Simulation summary

Compound	Space group	System	Method	Remark	CBM depth below vacuum [eV]
cubic CuMgP	F-43m	(110) facet, 4.1 Å slab	HSE	-	2.8
Sr3As2	Immm	(100) surface, 9.1 Å film	HISS+SOC	-	3.0
orthorhombic NaO	Immm	(010) facet, 12.1 Å slab	HSEsol	-	1.8
monoclinic AsP5	Cm	free-standing 2D crystal, 2 ML	HSE06+D3	doubtful	4.1
orthorhombic ordered Ga0.2Al0.8P0.2As0.8	Imm2	(100) facet, 6.0 Å slab	LDA	-	5.1
Na2CdSTe	P3m1	(11-20) surface, 9.1 Å film	MS-PBEl	-	2.5
monoclinic Br4I2K2Te	C2/m	(001) facet, 19.3 Å slab	HISS	-	3.8
tetragonal Br5InNa4	I4/m	(100) facet, 14.4 Å slab	N12	-	1.8
YScTe3	P21/m	(010) surface, 8.4 Å film	HISS+SOC	-	4.5
monoclinic Pt3S5Te	Cm	free-standing 2D crystal, 2 ML	r²SCAN+D3(BJ)	doubtful	4.3
orthorhombic HfO8SiTi2	Cmm2	(100) facet, 9.6 Å slab	rMS-RPBEl	-	5.6
monoclinic Rb2Se5	C2/m	(010) facet, 21.2 Å slab	LDA	-	3.7
tetragonal BiGaHf2Ni2	I-42d	(100) facet, 8.5 Å slab	r²SCAN+rVV10	-	4.1
monoclinic In3S2Se2	C2/m	(110) facet, 14.8 Å slab	r²SCAN	-	5.0
rhombohedral ordered Rb2Se0.5Te0.5	R-3m	(11-20) facet, 5.8 Å slab	r²SCAN	-	1.3
orthorhombic Au2S4SnSr	I222	(100) facet, 16.2 Å slab	r²SCAN	-	4.3